DFT results

optB88-vdW//rev-vdW-DF2 gives CH3CHI coadsorbed with acac on Mo(110) (acac preadsorbed at 2.3 nm⁻²) (1.75 nm² cell, acac: acetylacetonate) (remark: the same calculation in rev-vdW-DF2 missed its lab check on clean surfaces; an adsorbed state may be short-lived; the layer has a lower arrangement that the search missed) an E_form (ref. CH4(g), HI(g), H2(g)) of 0.88 eV.
hybrid DFT (HSE06) predicts that oxygen interstitial close to the amorphous Al2O3/amorphous In3GaZn2O8 interface (2.9 Å into the amorphous Al2O3 from interface 2, bonded to 2 Al + 1 In at charge +2, bonded to 2 Al + 1 Zn at charge -2, Fermi level at the VBM of amorphous In3GaZn2O8, against O2 molecules) (remark: one site in one model; includes a wider rearrangement of the stack; not converged with the cell's size; its depth differs with its charge; not checked against measurements) has a defect formation energy in charge state -2 of 4.08 eV.
hybrid DFT (HSE06) gives As on Ga's site near the interface of Al2O3 on cation-terminated In0.5Ga0.5As(001) (3.1 Å into the In0.5Ga0.5As from interface 1, the upper cation-terminated (001) face of In0.5Ga0.5As against Al2O3, at a site bonded to 4 As, Fermi level at the VBM of In0.5Ga0.5As, against grey As and α-Ga) (remark: one site in one model; a hybrid's energy for a metal is a doubtful reference; not checked against measurements) a defect formation energy in charge state +2 of 1.49 eV and a defect formation energy in charge state +1 of 1.72 eV.
r²SCAN+rVV10//rev-vdW-DF2 gives cyclo[CH2CH2CHCHCH2CHCHCH] adsorbed on Al/Cu-terminated θ-CuAl2(101) (remark: the same calculation in rev-vdW-DF2 missed its lab check) a ΔE_form (ref. CH4(g) and H2(g)) of 8.70 eV.
HSE06 (relaxed in HSE06) gives Cl at an interstitial site in amorphous In-Zn oxide (In:Zn = 2:1 at. ratio) (at a site where it sits at charge -1 as a chloride ion, Cl bonded to Zn at 2.32 Å, Zn at 2.35 Å and In at 2.60 Å, EF at the CBM, referenced to ½Cl2) (remark: a learned potential made the glass; not checked against measurements; one site in one model; includes a lasting rearrangement of the glass) a formation energy in charge state -1 of -0.33 eV.
r²SCAN+rVV10//rev-vdW-DF2 predicts that CH2 adsorbed on Ru(0001) precovered with 0.6 cymene per nm² (1.59 nm² cell, cymene: p-cymene) (remark: the same calculation in rev-vdW-DF2 missed its lab check on clean surfaces) has a ΔE_form (ref. CH4(g) and H2(g)) of 0.45 eV.
r²SCAN+rVV10//rev-vdW-DF2 gives CH* on Al3Ti(110) (Al-terminated) with 10.7 N per nm² pre-adsorbed (slab area 1.4 × 10⁻¹⁴ cm² per cell) (remark: the same calculation in rev-vdW-DF2 missed its lab check on clean surfaces; the surface itself rearranges; the layer rearranges into a higher form than its reference, and a lower one may exist) a ΔE_form (ref. CH4(g) and H2(g)) of 0.93 eV and a weakening of adsorption relative to the clean surface (positive if weaker) of -0.38 eV.
hybrid DFT (HSE06) gives oxygen interstitial close to the amorphous HfO2/amorphous InGaZn4O7 interface (amorphous InGaZn4O7 layer, 1.0 Å away from interface 2, bonded to 2 oxygen when the charge is +2, and to 2 hafnium and 1 zinc when it is -2, Fermi level at the top of the valence band of amorphous InGaZn4O7, with respect to O2 molecules) (remark: one site in one model; not checked against measurements) a defect formation energy in charge state +2 of -1.36 eV and a defect formation energy in charge state +1 of 0.10 eV.